Within transition-state theory on rev-vdW-DF2//r²SCAN+rVV10, the reaction Ru(dmbd)(CO)3 → Ru(dmbd)(CO)2* + CO* (Ru(dmbd)(CO)3 = tricarbonyl(2,3-dimethylbutadiene)ruthenium) on bare WC(0001) with an outermost W layer (0.88 nm² supercell, gas pressure 10 Pa) (remark: this method missed its lab check on sticking probabilities; a lower path may exist; other bonds change too) is found to have a log10 of the rate constant of the reaction from the adsorbed state in s⁻¹ (250 °C) of 6.4.

Within transition-state theory on rev-vdW-DF2//r²SCAN+rVV10, H2 adsorbed on TiN(111), with a full layer of O in the places of the next N, and H on one O in three, carrying the product of O-H* + Ru(tmm)(CO)3 → O-Ru(CO)3(tmm·H)* (0.93 nm² supercell, gas pressure 10 Pa) (remark: not checked against measurements; the precursor's own reaction is doubtful; the reference surface relaxed to a lower form) is found to have a log10 of the equilibrium fractional coverage by the intact molecule, ignoring reactions (250 °C) of -8.0.

Within transition-state theory on r²SCAN+rVV10, MoO2Cl2 adsorbed on a full inhibitor layer of butanethiol (bound by BuSH → C4H9S* + ½ H2; 6.5 per nm²), less one molecule per cell, on bare NiAl(110) (0.92 nm² cell) (remark: not checked against measurements; it binds more strongly between the inhibitors; the adsorbed precursor is ionized, so this holds only at about one per cell; the reference layer relaxed to a lower form; with estimated vibrations) is found to have a Arrhenius activation energy of molecular desorption (400 °C) of 0.71 eV, a log10 of the prefactor of molecular desorption in s⁻¹ (400 °C) of 16.4, a log10 of the rate constant of molecular desorption in s⁻¹ (250 °C) of 9.5, a log10 of the rate constant of molecular desorption in s⁻¹ (400 °C) of 11.1 and a log10 of the rate constant of molecular desorption in s⁻¹ (550 °C) of 12.0.

The reaction [C6H5N]H* + Hf(NMe2)4 → [C6H5N]Hf(NMe2)3* + HNMe2 (Hf(NMe2)4 = tetrakis(dimethylamido)hafnium) at a full inhibitor layer of aniline (bound by aniline → C6H6N* + ½ H2; 3.9 per nm²), less one molecule per cell, on bare Cu(100) (1.01 nm² cell) was studied in optB88-vdW//r²SCAN+rVV10 (remark: not checked against measurements), where its transition-state energy (relative to the separated reactants) equals -0.04 eV, its activation barrier (from the adsorbed state) equals 1.29 eV, its reaction energy (from the separated reactants to the adsorbed products) equals -0.89 eV and its reaction energy (from the separated reactants to the separated products) equals -0.04 eV.

Within transition-state theory on r²SCAN+rVV10, tetrakis(dimethylamido)hafnium adsorbed on a full inhibitor layer of octylphosphonic acid (bound by OctPO3H2 + OH* → PC8H17O3* + H* + H2O; 5.0 per nm²), less one molecule per cell, on amorphous HfO₂ surface bearing 6.7 OH groups per nm² (in-plane cell area 1.19 nm²) (remark: not checked against measurements; one patch of a glass that a learned potential made; the reference layer relaxed to a lower form; with estimated vibrations) is found to have a log10 of the rate constant of molecular desorption in s⁻¹ (150 °C) of 11.7.

Bis(cyclopentadienyl)ruthenium adsorbed on amorphous SiO₂ with a surface F density of 4.1 nm⁻² (in-plane cell area 1.45 nm²) was studied in HSE06-D3(BJ)//r²SCAN+rVV10 (remark: not checked against measurements; one patch of a glass that a learned potential made; the slab has a lower form), where its molecular adsorption energy (negative if bound) equals -0.72 eV.

The initial uptake of tris(cyclopentadienyl)lanthanum with no inhibitor on bare (100) face of TiN vs. amorphous SiO₂ with 4.1 OH per nm² (precursor pressure of 10 Pa) was studied in transition-state theory on optB88-vdW//r²SCAN+rVV10 (no better than guessing on published processes) (remark: r2SCAN+rVV10 missed its lab check on sticking probabilities; first steps on ideal surfaces, not a film's selectivity; one patch of a glass that a learned potential made; the limits are for a further step that takes 1 s or no time; the slab has a lower form; this approach missed its lab check on selectivity; uptake on TiN(100) may be too high), where its lower limit of log10 of the uptake rate on TiN(100) over that on SiO2 (150 °C) equals -2.8, its lower limit of log10 of the uptake rate on TiN(100) over that on SiO2 (250 °C) equals -3.2, its lower limit of log10 of the uptake rate on TiN(100) over that on SiO2 (350 °C) equals -3.4, its upper limit of log10 of the uptake rate on TiN(100) over that on SiO2 (150 °C) equals 0.0, its upper limit of log10 of the uptake rate on TiN(100) over that on SiO2 (250 °C) equals 0.0 and its upper limit of log10 of the uptake rate on TiN(100) over that on SiO2 (350 °C) equals 0.0.

Within r²SCAN+rVV10, H2 adsorbed on a full inhibitor layer of benzenethiol (bound by PhSH → C6H5S* + ½ H2; 2.0 per nm²) on clean tungsten (110) surface (in-plane cell area 1.48 nm²) (remark: this method missed its lab check on layers' densities and losses) is found to have a molecular adsorption energy (negative if bound) of -0.07 eV.

The reaction [C6H5N]H* + Ru(EtCp)2 → [C6H5N]Ru(EtCp)* + EtCpH (Ru(EtCp)2 = bis(ethylcyclopentadienyl)ruthenium) at a full inhibitor layer of aniline (bound by aniline + OH* → C6H6N* + H2O; 2.7 per nm²), less one molecule per cell, on amorphous MoO3 with 4.1 OH per nm² (a model of molybdenum's native oxide) (1.46 nm² cell, gas at 10 Pa) was studied in transition-state theory on rev-vdW-DF2//r²SCAN+rVV10 (remark: not checked against measurements; one patch of a glass that a learned potential made; other bonds change too; with estimated vibrations), where its log10 of the net rate per site in s⁻¹, ignoring competing reactions (150 °C) equals -18.2, its log10 of the net rate per site in s⁻¹, ignoring competing reactions (250 °C) equals -15.0 and its log10 of the net rate per site in s⁻¹, ignoring competing reactions (350 °C) equals -12.8.

The reaction O-H* + Ru(cymene)(chd) → O-Ru(chd)(cymene·H)* (Ru(cymene)(chd) = (1,3-cyclohexadiene)(p-cymene)ruthenium) on (0001) surface of wurtzite CoO bearing 5.7 bridging OH groups per square nanometre, representing cobalt native oxide (in-plane cell area 1.40 nm²) was studied in r²SCAN+rVV10, where its length of the new H-C bond in the product equals 1.09 Å and its length of the new Ru-O bond in the product equals 2.12 Å.

Bis(acetylacetonato)dioxomolybdenum adsorbed on a full inhibitor layer of bis(dimethylamino)dimethylsilane (bound by SiMe2(NMe2)2 + H* → SiC4H12N* + C2H7N; 1.8 per nm²), less one molecule per cell, on amorphous Al2O3 with 7.2 OH per nm² (1.11 nm² cell) was studied in r²SCAN+rVV10 (remark: crowded by its periodic images; one patch of a glass that a learned potential made; the slab has a lower form), where its shortest distance from the molecule's O to the surface's H equals 1.94 Å, its shortest distance from the molecule's O to the surface's Al equals 1.92 Å, its height of the precursor's Mo above the undisturbed layer's top heavy atom equals -0.5 Å and its net Bader charge of the adsorbed molecule equals -0.01 e.

Within optB88-vdW//r²SCAN+rVV10, the reaction O-[C3H9Si]* + Hf(NMe2)4 → O-Hf(NMe2)3* + [C3H9Si]NMe2 (Hf(NMe2)4 = tetrakis(dimethylamido)hafnium) at a full inhibitor layer of (dimethylamino)trimethylsilane (bound by SiMe3(NMe2) + H* → SiC3H9* + C2H7N; 2.5 per nm²), less one molecule per cell, on amorphous Si2N2O with 1.7 NH2, 3.4 OH and 3.4 NH per nm² (1.18 nm² cell) (remark: not checked against measurements; its edge-sharing tetrahedra may be unusually reactive; one patch of a glass that a learned potential made; the slab has a lower form) is found to have a reaction energy (from the separated reactants to the adsorbed products) of -0.45 eV and a reaction energy (from the separated reactants to the separated products) of -0.72 eV.

The reaction [C6H5N]H* + MoCl5 → [C6H5N]MoCl4* + HCl at a full inhibitor layer of aniline (bound by aniline + OH* → C6H6N* + H2O; 4.9 per nm²) on hydroxylated (0001) face of hexagonal wurtzite ZnO with OH in bridging positions at 5.6 groups per nm² (1.44 nm² supercell, gas pressure 10 Pa) was studied in transition-state theory on HSE06-D3(BJ)//r²SCAN+rVV10 (remark: not checked against measurements; from a constrained structure, not a true saddle; the polar slab has an unscreened field; with estimated vibrations), where its log10 of the reaction probability per collision (400 °C) equals -29.2.

Within transition-state theory on optB88-vdW//r²SCAN+rVV10, tricarbonyl(cycloheptatriene)molybdenum adsorbed on amorphous WO₃ with 4.1 OH/nm² (model of the native oxide on W) (in-plane cell area 1.46 nm²) (remark: not checked against measurements; one patch of a glass that a learned potential made) is found to have a Arrhenius activation energy of molecular desorption (250 °C) of 0.93 eV, a log10 of the rate constant of molecular desorption in s⁻¹ (150 °C) of 7.1, a log10 of the rate constant of molecular desorption in s⁻¹ (250 °C) of 9.2, a log10 of the rate constant of molecular desorption in s⁻¹ (350 °C) of 10.6 and a log10 of the rate constant of molecular desorption in s⁻¹ (450 °C) of 11.7.

The reaction CoCp2 → C10H9Co* + H* (by C-H scission; CoCp2 = bis(cyclopentadienyl)cobalt) at a full inhibitor layer of (dimethylamino)trimethylsilane (bound by SiMe3(NMe2) → SiC5H14N* + ½ H2; 1.9 per nm²), less one molecule per cell, on bare Ru(0001) (1.57 nm² cell) was studied in rev-vdW-DF2//r²SCAN+rVV10 (remark: not checked against measurements), where its reaction energy (from the separated reactants to the adsorbed products) equals -1.87 eV.

Within transition-state theory on rev-vdW-DF2//r²SCAN+rVV10, MoCl5 adsorbed on a full inhibitor layer of butylphosphonic acid (bound by BuPO3H2 → PC4H10O3* + ½ H2; 4.8 per nm²) on bare Pt(111) (1.67 nm² cell) (remark: not checked against measurements; with estimated vibrations) is found to have a Arrhenius activation energy of molecular desorption (400 °C) of 0.72 eV, a log10 of the rate constant of molecular desorption in s⁻¹ (250 °C) of 11.2 and a log10 of the rate constant of molecular desorption in s⁻¹ (400 °C) of 12.8.

The reaction MoH2(C5H5)* + H2 → MoH3(C5H5)* + H* (with that H on an atom that held the fragment) on hydroxylated monoclinic ZrO2(-111), with 4.5 bridging OH per nm², carrying the product of O-H* + MoCp2H2 → O-MoH2(C5H5)* + CpH (1.33 nm² supercell, gas pressure 10 Pa) was studied in transition-state theory on optB88-vdW//r²SCAN+rVV10 (remark: not checked against measurements; a higher saddle may lie on the way; an unconfirmed saddle; from a constrained structure, not a true saddle), where its Arrhenius activation energy of the reaction from the adsorbed state (250 °C) equals 0.71 eV, its log10 of the rate constant of the reaction from the adsorbed state in s⁻¹ (250 °C) equals 4.3, its log10 of the reverse rate constant in s⁻¹ (250 °C) equals 4.3 and its log10 of the forward rate per site in s⁻¹, ignoring the reverse reaction (250 °C) equals -3.7.

Within optB88-vdW//r²SCAN+rVV10, the reaction [C6H6N]* + HfCl4 → Cl* + [C6H6N]HfCl3* at a full inhibitor layer of aniline (bound by aniline → C6H6N* + ½ H2; 3.9 per nm²) on O-precovered Mo(110) (θ = 0.5 ML, threefold hollows, 2×1 structure) (in-plane cell area 1.82 nm²) (remark: not checked against measurements) is found to have a reaction energy (from the separated reactants to the adsorbed products) of -0.64 eV and a reaction energy (from the separated reactants to the separated products) of 1.67 eV.

The reaction Ge-H* + SiHCl3 → Ge-Cl* + SiH2Cl2 on 2×1-reconstructed Ge(100) with both atoms of each dimer terminated by one H apiece (in-plane cell area 1.28 nm²) was studied in r²SCAN+rVV10, where its Ge-Cl distance at the transition state (a bond that the reaction forms) equals 2.70 Å, its Si-H distance at the transition state (a bond that the reaction forms) equals 1.53 Å, its Ge-H distance at the transition state (a bond that the reaction breaks) equals 1.89 Å, its Si-Cl distance at the transition state (a bond that the reaction breaks) equals 2.46 Å, its lower bound on the transition state's imaginary frequency equals 136 cm-1 and its zero-point correction to the transition-state energy (relative to the separated reactants) equals 0.00 eV.

Within transition-state theory on ωB97M-V//r²SCAN+rVV10, the reaction Ru(C5H5)Et(CO)2* + H2 → RuHEt(CO)2* + CpH on amorphous Si3N4 with 4.3 NH2 and 4.3 NH per nm², carrying the product of RuCpEt(CO)2 → RuC9H10O2* (with new covalent bonds) (1.16 nm² cell, gas at 10 Pa) (remark: not checked against measurements; its edge-sharing tetrahedra may be unusually reactive; one patch of a glass that a learned potential made; the reference surface relaxed to a lower form; the slab has a lower form) is found to have a Arrhenius activation energy of the reaction from the adsorbed state (250 °C) of 2.12 eV, a log10 of the rate constant of the reaction from the adsorbed state in s⁻¹ (250 °C) of -9.2, a log10 of the reverse rate constant in s⁻¹ (250 °C) of 6.9, a Arrhenius activation energy of desorption of the gaseous product (250 °C) of 0.65 eV, a log10 of the rate constant of desorption of the gaseous product in s⁻¹ (250 °C) of 11.2 and a log10 of the reaction probability per collision (250 °C) of -22.0.

Within transition-state theory on optB88-vdW//r²SCAN+rVV10, tetrakis(dimethylamido)hafnium adsorbed on a full inhibitor layer of aniline (bound by aniline → C6H6N* + H*; 2.7 per nm²), less one molecule per cell, on bare NiSi(010), in the setting Pnma, whose b is the shortest axis (1.13 nm² cell, gas at 10 Pa) (remark: not checked against measurements; the slab has a lower form; with estimated vibrations) is found to have a log10 of the equilibrium fractional coverage by the intact molecule, ignoring reactions (250 °C) of -3.1.

The reaction Hf(NMe2)4 → Hf(NMe2)3* + NMe2* (Hf(NMe2)4 = tetrakis(dimethylamido)hafnium) at a full inhibitor layer of (dimethylamino)trimethylsilane (bound by SiMe3(NMe2) → SiC5H14N* + ½ H2; 2.0 per nm²) on clean rhodium (111) surface (in-plane cell area 0.99 nm²) was studied in r²SCAN+rVV10 (remark: not checked against measurements; a surface atom is drawn up, over an unknown barrier; from a constrained structure, not a true saddle; r2SCAN+rVV10's magnetism here may be an artefact), where its transition-state energy (relative to the separated reactants) equals 2.87 eV, its activation barrier (from the adsorbed state) equals 3.89 eV and its shift of the transition-state energy by the inhibitor (inhibited less uninhibited surface, each at its best site) equals 6.11 eV.

Within transition-state theory on rev-vdW-DF2//r²SCAN+rVV10, the reaction C2H5O* + H2 → EtOH + H* at a full inhibitor layer of ethanol (bound by EtOH → C2H5O* + H*; 5.1 per nm²) on clean TiSi₂(001) with the C54 structure (1.57 nm² supercell, gas pressure 10 Pa) (remark: r2SCAN+rVV10 missed its lab check on layers' densities and losses; other bonds change too; the loss may only thin the layer; the reference surface relaxed to a lower form; the slab has a lower form; the surface rearranged as it relaxed) is found to have a log10 of the net rate per site in s⁻¹, ignoring competing reactions (150 °C) of -10.9, a log10 of the net rate per site in s⁻¹, ignoring competing reactions (250 °C) of -7.5, a log10 of the net rate per site in s⁻¹, ignoring competing reactions (350 °C) of -5.3 and a log10 of the net rate per site in s⁻¹, ignoring competing reactions (450 °C) of -3.8.

The reaction MoOF4 → MoF4* + O* on distorted bare cubic TaN(100) surface (in-plane cell area 1.54 nm²) was studied in rev-vdW-DF2//r²SCAN+rVV10 (remark: not checked against measurements; a structure isn't fully relaxed; its electronic state is in doubt; other bonds change too; the ideal slab's distortion is peculiar to this cell), where its reaction energy (from the separated reactants to the adsorbed products) equals -5.90 eV.

The reaction O-H* + HfCl4 → O-HfCl3* + HCl at a full inhibitor layer of butanethiol (bound by BuSH + OH* → C4H9S* + H2O; 5.8 per nm²) on (0001)-oriented hexagonal La₂O₃ with a hydroxyl-terminated surface carrying 10.0 OH sites per nm² (in-plane cell area 1.20 nm²) was studied in optB88-vdW//r²SCAN+rVV10 (remark: not checked against measurements; other bonds change too; the slab has a lower form; the surface has many forms, and lower ones may exist), where its reaction energy (from the separated reactants to the separated products) equals 1.30 eV.

Within transition-state theory on optB88-vdW//r²SCAN+rVV10, the reaction Si3H8 → SiH2(SiH3)* + SiH3* (opening one of the surface's Si-Si bonds) on H-passivated Si(110) with a single H bonded to every outermost Si atom (1.25 nm² supercell, gas pressure 10 Pa) (remark: r2SCAN+rVV10 missed its lab check on sticking probabilities; with estimated vibrations) is found to have a log10 of the rate constant of the reaction from the adsorbed state in s⁻¹ (250 °C) of -16.9.

The reaction C3H9OSi* + H* → C3H10OSi at a full inhibitor layer of (dimethylamino)trimethylsilane (bound by SiMe3(NMe2) + H* → SiC3H9* + C2H7N; 2.5 per nm²) on disordered RuO₂ layer on Ru(0001), with 3.8 OH per nm² (a model of ruthenium's native oxide) (in-plane cell area 1.57 nm²) was studied in r²SCAN+rVV10 (remark: its electronic state is in doubt; one patch of a glass that a learned potential made), where its Bader charge of the reacting H atom at the transition state equals 0.65 e.

Within transition-state theory on ωB97M-V//r²SCAN+rVV10, the reaction Si-H* + Hf(NEtMe)4 → Si-Hf(NEtMe)3* + HNEtMe (Hf(NEtMe)4 = tetrakis(ethylmethylamido)hafnium) on Si₀.₅Ge₀.₅(100)-2×1 surface with one hydrogen atom bonded to each end of every dimer (1.22 nm² supercell, gas pressure 10 Pa) (remark: r2SCAN+rVV10 missed its lab check on sticking probabilities; crowded by its periodic images; one random arrangement of the alloy; with estimated vibrations) is found to have a log10 of the net rate per site in s⁻¹, ignoring competing reactions (150 °C) of -2.3, a log10 of the net rate per site in s⁻¹, ignoring competing reactions (250 °C) of -2.5, a log10 of the net rate per site in s⁻¹, ignoring competing reactions (350 °C) of -2.7 and a log10 of the net rate per site in s⁻¹, ignoring competing reactions (450 °C) of -2.7.